First-principles data

Within r²SCAN-D4//ωB97X-D3(BJ), the electron-induced heterolytic cleavage FeBr(CO)3 → Fe(CO)3⁺ + Br⁻ in the gas phase (remark: not checked against measurements; a ground state's spin is unsure) is found to have a thermochemical threshold energy at 0 K of 7.50 eV.
Within HSE06, the point defect C_Al in corundum (Al2O3) (charge 0, spin 1/2, about C3 symmetry, nucleus: O with 3 Al at 1.76 to 1.86 Å, 2.63 Å from the atom with the most spin, mean of 3 alike) is found to have an isotropic ¹⁷O hyperfine coupling a of -5.38 MHz, an axial ¹⁷O hyperfine coupling b (A∥ = a + 2b) of -2.32 MHz, a quadrupole coupling eQVzz/h of ¹⁷O of 3.38 MHz, a field-gradient asymmetry η of 0.52, a net spin on the atom (in its Voronoi cell) of 0.014 electrons and a net s spin on the atom (in its PAW sphere) of 0.001 electrons.
The point defect Si_i in wurtzite AlN was studied in r2SCAN (remark: the spin is unsure; a lower state may be missing; the guest may have taken a host atom's site), where its unpaired electrons (charge +4) equals 0.0.
Within HSE06, a Ga dangling bond (backed by two As and one O) near the interface of Al2O3 on cation-terminated In0.5Ga0.5As(001) (0.5 Å into the In0.5Ga0.5As from interface 2, the lower cation-terminated (001) face of In0.5Ga0.5As against Al2O3, total charge 0, reaction: among the atoms of Ga• + HF, a step that breaks In-As, In-F, Al-O and O-H and forms Ga-F, In-H and Al-F) (remark: one path at one site in one model; a more direct path may be much lower; the products have a lower arrangement; not checked against measurements) is found to have a reverse barrier of 0.31 eV.